DFT results

the aqueous cleavage of the Si-Si bond of SiH2(SiH3)-SiH3 (a cluster model of silicon) by acid hydrolysis with H3O⁺, 3 further explicit waters, etchant at 1 mol/L, direct path with no adduct by ωB97M-V/SMD//B3LYP-D4 (remark: this method missed its lab check; probably too high, as the hydronium must stay beside the bond) -> reactant complex (RC) electronic energy relative to infinitely separated reactants -19.3 kJ/mol, electronic energy of the transition state relative to the separated reactants (Si-O forms, Si-Si breaks and 2 H transfers) 124.2 kJ/mol, electronic energy of the product complex relative to the isolated reactants -70.4 kJ/mol
breaking of the Si-O bond in a cluster model of SiO$_2$, Si(OSiH$_3$)F$_2$-OSiH$_3$, on reaction with OH⁻ in the aqueous phase, 3 added explicit waters, c(etchant) = 1 mol/L, along the associative path by ωB97M-V/SMD//B3LYP-D4 (remark: this method missed its lab check) -> reactant complex (RC) electronic energy relative to infinitely separated reactants -35.6 kJ/mol, ΔE$_{elec}$ of TS1 (Si–O formation, H transfer) vs. separated reactants -30.3 kJ/mol, adduct-intermediate electronic energy measured from the reactants at infinite separation -140.8 kJ/mol, electronic energy change from the isolated reactants to transition state 2 (Si-O bond dissociation) -74.4 kJ/mol, electronic energy of the product complex relative to the isolated reactants -130.2 kJ/mol
silicon–carbon bond cleavage by the F⁻ ion in water for SiC or SiCO modeled as the cluster SiF$_3$-CH(SiH$_3$)$_2$, 3 added explicit waters, c(etchant) = 1 mol/L, along the associative path by ωB97M-V/SMD//B3LYP-D4 (remark: this method missed its lab check) -> reactant complex (RC) electronic energy relative to infinitely separated reactants -32.2 kJ/mol, electronic energy of the first transition state relative to the separated reactants (Si-F forms and Si-O forms) 11.8 kJ/mol, adduct-intermediate electronic energy measured from the reactants at infinite separation -87.9 kJ/mol, E$_{elec}$(TS2, Si–C breaking and H transfer) − E$_{elec}$(separated reactants) 30.1 kJ/mol, electronic energy of the product complex relative to the isolated reactants -172.5 kJ/mol
splitting of the germanium model compound Ge(GeH$_3$)(OH)$_2$-GeH$_3$ at the Ge-Ge bond by the OH⁻ anion in water, 3 added explicit waters, c(etchant) = 1 mol/L, along the associative path by ωB97M-V/SMD//B3LYP-D4 (remark: this method missed its lab check) -> reactant complex (RC) electronic energy relative to infinitely separated reactants -57.0 kJ/mol, ΔE$_{elec}$ of TS1 (Ge–O formation, H transfer) vs. separated reactants -23.5 kJ/mol, electronic energy of formation of the first intermediate (adduct) from the isolated reactants -51.8 kJ/mol, ΔE$_{el}$(TS2, Ge–Ge cleavage) vs. separated reactants -13.4 kJ/mol, ΔE$_{el}$(separated reactants → IM2, bond broken and new group on the central atom) -23.7 kJ/mol, ΔE(TS3, H transfer) relative to isolated reactants 13.6 kJ/mol
aqueous cleavage of the Ge-Ge bond of Ge(GeH3)(OH)2-GeH3 (a cluster model of germanium) by water (helped by ethylenediamine), 3 added explicit waters, c(etchant) = 1 mol/L, along the associative path by ωB97M-V/SMD//B3LYP-D4 (remark: this method missed its lab check) -> reactant complex (RC) electronic energy relative to infinitely separated reactants -51.4 kJ/mol, ΔE$_{elec}$ of TS1 (Ge–O formation, H transfer) vs. separated reactants -12.7 kJ/mol, electronic energy of formation of the first intermediate (adduct) from the isolated reactants -16.2 kJ/mol, ΔE$_{el}$(TS2, Ge–Ge cleavage) vs. separated reactants 18.2 kJ/mol, ΔE$_{el}$(separated reactants → IM2, bond broken and new group on the central atom) 0.9 kJ/mol, ΔE(TS3, H transfer) relative to isolated reactants 36.1 kJ/mol
the aqueous oxidation of the Si-Si bond of SiH3-SiH3 (a cluster model of silicon) by H2O2 with HCl, 3 further explicit waters, etchant at 1 mol/L, its parts already together, one-step oxidation by ωB97M-V/SMD//B3LYP-D4 (remark: this method missed its lab check) -> reactant complex (RC) electronic energy relative to infinitely separated reactants -12.1 kJ/mol, electronic energy of the transition state relative to the separated reactants (2 Si-O bonds form, Si-Si breaks, O-O breaks and H transfer) 96.8 kJ/mol, electronic energy of the product complex relative to the isolated reactants -532.6 kJ/mol
the aqueous cleavage of the Si-N bond of Si(NH2)3-NH2 (a cluster model of silicon nitride) by water, 3 further explicit waters, in pure water, associative path by ωB97M-V/SMD//B3LYP-D4 (remark: this method missed its lab check) -> reactant complex (RC) electronic energy relative to infinitely separated reactants -37.9 kJ/mol, electronic energy change from the separated reactants to the first transition state (forming the Si-O bond) 27.3 kJ/mol, electronic energy of formation of the first intermediate (adduct) from the isolated reactants -65.4 kJ/mol, electronic energy of the second intermediate (adduct) relative to the isolated reactants -70.0 kJ/mol, electronic energy change from the isolated reactants to transition state 2 (Si-N bond dissociation) -50.2 kJ/mol, electronic energy of the product complex relative to the isolated reactants -113.8 kJ/mol
the aqueous cleavage of the Si-N bond of Si(OH)3-N(SiH3)2 (a cluster model of silicon nitride) by water (helped by H3PO4), 3 further explicit waters, etchant at 1 mol/L, associative path by ωB97M-V/SMD//B3LYP-D4 (remark: this method missed its lab check) -> reactant complex (RC) electronic energy relative to infinitely separated reactants -58.0 kJ/mol, electronic energy change from the separated reactants to the first transition state (forming the Si-O bond) 4.2 kJ/mol, electronic energy of formation of the first intermediate (adduct) from the isolated reactants -25.7 kJ/mol, electronic energy of TS2 (H transfer) relative to the separated reactants -27.3 kJ/mol, electronic energy of the second intermediate (adduct) relative to the isolated reactants -36.2 kJ/mol, relative electronic energy of TS3 (Si-N scission, separated reactants set to zero) -33.3 kJ/mol